Crystal, Case, Theory, Shortest Sb-Sb distance within the cluster [Å], Shortest distance to a surface O atom [Å], Net Bader charge on the cluster [e], Net Hirshfeld spin moment on the cluster [μB], Adhesion energy against the free cluster frozen in this shape (positive if bound) [eV]
6-atom Sb cluster on the bare α-Al2O3(0001) surface, energetically preferred 3D or upright adsorption geometry, r2SCAN+rVV10, 2.80, 2.14, 0.02, 0.0, 2.65